Calculated properties

According to transition-state theory on r²SCAN+rVV10, the reaction [C4H9S]* + AlCl3 → Cl* + [C4H9S]AlCl2* at a full inhibitor layer of butanethiol (bound by BuSH → C4H9S* + ½ H2; 5.9 per nm²), less one molecule per cell, on clean Mo(110) (1.54 nm² cell, gas at 10 Pa) (remark: not checked against measurements; from a constrained structure, not a true saddle; the rate leaves out the wait in a deeper state, so may be far too fast; the top may be a constrained point on the way into the layer; with estimated vibrations) has a log₁₀ of the Arrhenius prefactor for the surface reaction starting from the adsorbed state, in s⁻¹, at 250 °C of 12.9 and a log10(k/s⁻¹) from the adsorbed state at 250 °C of 8.3.